Calculated properties

[DFT (PBEsol)] trigonal Zr2Nb3CrN6 [No. 156], ferromagnetic order: ΔE_f = -1.30 eV atom⁻¹
[DFT (PBEsol)] tetragonal NbCo2Al3 [No. 123]: wavenumber of the lowest-lying optical phonon at the Brillouin zone centre (negative if imaginary) = 137.6 1/cm
[r2SCAN+rVV10] monoclinic C2H8CoN2O4Te2 [No. 14], under 8 GPa: m_e* = 0.87 m_e
[r2SCAN-L] hexagonal RePt5 [No. 189]: ΔE_f = 0.01 eV atom⁻¹
[DFT (r2SCAN)] orthorhombic Ir2PtNiSi4 [No. 38], lattice fixed to that of Co2PtNiSi4: avg. NN distance r_NN = 2.306 angstrom, average Ir-site bond length (11 nearest neighbors) = 2.584 angstrom
[r2SCAN-L] Ni2In-type MnNiSi: calculated electronic band gap = 0.00 eV
[DFT (r2SCAN)] trigonal Ni2Sn3 [No. 164]: average volume per atom = 18.9 Å³ per atom
[DFT (PBEsol)] trigonal Cu2Se [No. 164] (remark: doubtful): Fermi velocity averaged over the Fermi surface = 5.084 10⁵ m/s